DFT results

1. amorphous-phase InGaZnO₄, O atom (bonded to 2 Ga and 1 Zn at 1.82 to 1.99 Å), defect-free, quenched sample 1: r²SCAN (remark: such values missed their lab check; a learned potential made the glass) quadrupole coupling C_Q of ¹⁷O 5.35 MHz, field-gradient asymmetry η 0.89